Calculated properties

| compound | symmetry | case | observed | theory | remark | electron affinity [eV] |
|---|---|---|---|---|---|---|
| Ga2Al3As5 | - | (100) film, about 8 Å thick ({110} on the underlying cubic axes), with P for the outermost As | - | vdW-DF | - | 4.0 |
| trigonal Al1 As1 In2 P2 | P3m1 | (11-20) surface plane, 8.3-Å-thick slab | - | RPBE | - | 3.6 |
| orthorhombic Cd3 Se1 Te2 | Imm2 | (010) surface plane, 20.2-Å-thick slab | - | LDA | - | 4.7 |
| orthorhombic Ge3 Si2 Sn1 | Imm2 | (010) surface plane, 6.1 Å film with H-terminated surfaces | - | LDA | - | 3.2 |
| orthorhombic SrF2 | - | (001) surface plane, 14.8-Å-thick slab | - | PBEsol | - | 1.0 |
| tetragonal ordered Sc0.5In0.5N | I41/amd | (001) surface plane, 6.8-Å-thick slab | - | PBEsol | - | 3.7 |
| ZrTiO4 | P21 | (100) surface, 14.5 Å film | - | PBE | - | 4.5 |
| SiGe | P3m1 | (11-20) surface, 4.0 Å film, hydrogen-capped | - | LDA | - | 3.1 |
| AlAs | - | (110) film, about 12 Å thick | - | PBE | - | 4.3 |
| CdSiAs2 | - | (11-20) film, about 8 Å thick (on the ordered crystal's own axes), with Sb for the outermost As | - | PW91 | - | 4.3 |
| monoclinic ordered MoS1.5Se0.5 | Cm | 2D slab, 2-layer slab | - | SCAN | doubtful | 4.8 |
| orthorhombic Cs1 I3 | Pnma | (001) surface plane, 15.7-Å-thick slab | - | SCAN | - | 4.2 |
| SnBiSbSe4 | - | sheet | - | HSE06 | doubtful | 5.4 |
| diamond cubic Si | Fd-3m | (111) surface, 18.9 Å film, hydrogen-capped | - | PBEsol | - | 4.0 |
| monoclinic Hf1 S1 Se1 | Cm | 2D slab, number of layers: 1 | - | PBE0@PBE | - | 4.3 |
| tetragonal Pb1 Se5 Sn4 | I4/mmm | (100) surface plane, 8.5-Å-thick slab | - | PBEsol | - | 3.9 |
| tiemannite (HgSe) | - | (110) surface plane, 11.1-Å-thick slab | - | PBE | - | 5.0 |
| trigonal ordered Hg0.5Zn0.5S | P3m1 | (11-20) surface plane, 3.9-Å-thick slab | - | AM05 | - | 3.4 |
| trigonal Al1 As2 Ga2 Sb1 | P3m1 | (11-20) surface plane, 6.2-Å-thick slab | - | PBEsol | - | 4.9 |
| alpha-WO3 | P4/ncc | (100) surface plane, 5.2-Å-thick slab | WO3 (P21/c): electron affinity = 6.4 eV | r2SCAN+rVV10 | - | 5.5 |
| trigonal Cd2 Hg1 S2 Se1 | P3m1 | (11-20) surface plane, 4.3-Å-thick slab | - | HSE06 | - | 3.7 |
| orthorhombic Cl1 K1 O3 | Pnma | (100) surface plane, 20.7-Å-thick slab | - | HSE06@PBE | - | 0.7 |
| trigonal ordered PtS0.5SeTe0.5 | P3m1 | 2D slab, number of layers: 1 | - | vdW-DF-cx | doubtful | 4.7 |
| monoclinic ordered Ge0.5Si0.5O2 | P21 | (001) surface plane, 21.1-Å-thick slab | - | LDA | - | 5.2 |
| θ-Al2O3 | C2/m | (100) surface, 5.8 Å film | Al2O3 (amorphous): electron affinity = 3 eV | PBE0@PBE | - | 2.0 |
| monoclinic Ge1 O6 Te2 | P21/c | (010) surface plane, 13.7-Å-thick slab | - | PBEsol | - | 4.3 |
| tetragonal K1 La1 O6 Ti2 | I-42m | (100) surface plane, 10.9-Å-thick slab | - | LDA | - | 4.1 |
| beta-GaAlO3 | C2/m | (100) surface plane, 11.8-Å-thick slab | - | vdW-DF | - | 3.9 |
| thortveitite-type In2Ge2O7 | - | (110) surface plane, 10.6-Å-thick slab | - | LDA | - | 6.3 |
| TiAsCl | P3m1 | sheet, 2 layers | - | rev-vdW-DF2 | doubtful | 4.7 |
| rhombohedral ordered Sn0.25Ge0.75 | R3m | (11-20) surface plane, 8.3 Å film with H-terminated surfaces | - | r2SCAN+rVV10 | - | 3.6 |
| trigonal In1 N3 Sc1 Y1 | P3m1 | (11-20) surface plane, 5.0-Å-thick slab | - | PBEsol | - | 3.2 |